First-principles data

monoclinic Li8TeSe3O16 (P2) was studied in GW (G₀W₀@r2SCAN), where its calculated Eg equals 5.26 eV. Within PBEsol+DMFT, Y6FeSb2 (P-62m) is found to have a maximum dynamically screened moment of a d shell in the paramagnetic state of 0.478 μ_B, a largest instantaneous d-electron local moment of 1.920 μ_B and a quasiparticle mass renormalisation of 1.117. Within SCAN, MgSc2ZrO6 (R3) is found to have a formation enthalpy of -3.68 eV per atom. Within GGA-PBEsol, orthorhombic BaAuZn (Cmcm) is found to have a density of electronic states g(E) within roughly 0.4 eV on either side of the Fermi level of 0.584 states/eV per atom and a max. Γ phonon freq. (computed cell) of 151.0 cm-1. Within r2SCANh, orthorhombic CSe2 (Cmce) (remark: doubtful: it includes the strain energy of another functional's geometry) is found to have a structural energy difference relative to the Pbcn form of -7.27 meV per atom. Within LAK, monoclinic Y6As5S (C2/m) is found to have a density of electronic states g(E) within roughly 0.4 eV on either side of the Fermi level of 0.163 states/eV per atom. monoclinic Zr2WTiTe8 (C2/m) was studied in HSE (remark: doubtful: it includes the strain energy of another functional's geometry), where its formation enthalpy equals -0.66 eV per atom. Within PET-OMAD-S (machine-learned potential), monoclinic WTiSn2Se8 (C2/m) (remark: without LO-TO splitting) is found to have a top zone-centre optical mode of 263 cm-1. Within PET-OMat-S (machine-learned potential), orthorhombic TaNbAs2 (Imm2) ((001) plane strained biaxially by -2.4%) (remark: without LO-TO splitting) is found to have a top zone-centre optical mode of 285 cm-1. monoclinic Mg2Ge3ZnO6 (Pm) was studied in r2SCAN+rVV10, where its volumetric mass density equals 4.580 g/cm3, its average nearest-neighbor distance equals 1.911 Å, its lattice parameter along the a axis equals 4.637 Å, its b equals 3.089 Å, its unit-cell parameter c equals 10.88 Å and its lattice parameter β (conventional cell) equals 95.32 degrees. C8H10 (Pbca) (-3% biaxial strain in the (100) plane) was studied in HSE06+D3 (remark: without LO-TO splitting), where its top zone-centre optical mode equals 3438 cm-1. orthorhombic Co6GaAl5 (Cmmm) was studied in SevenNet-0 (machine-learned potential), where its compression modulus equals 189 GPa. rhombohedral Sc2AsTe (R-3m) (ε_[11-20] = +3%, uniaxial) was studied in r²SCAN, where its density of electronic states g(E) within roughly 0.2 eV on either side of the Fermi level equals 0.492 states/eV per atom, its average electron speed at the Fermi level equals 4.451 10⁵ m/s, its elastic strain energy equals 7.279 meV per atom and its axial stress under uniaxial loading (tensile positive) equals 3.302 GPa. hexagonal KNbSe2 (P63/mmc) was studied in PBEsol+DMFT, where its maximum dynamically screened moment of a d shell in the paramagnetic state equals 0.000 μ_B and its largest instantaneous d-electron local moment equals 1.697 μ_B. orthorhombic ZnPb4SeTe4 (Imm2) (in the unit cell of ZnHg4SeTe4) was studied in r²SCAN, where its density of electronic states g(E) within roughly 0.2 eV on either side of the Fermi level equals 0.114 states/eV per atom. Within GGA-PBEsol, Li5PSe (P4/mmm) (remark: without LO-TO splitting) is found to have a top zone-centre optical mode of 461 cm-1.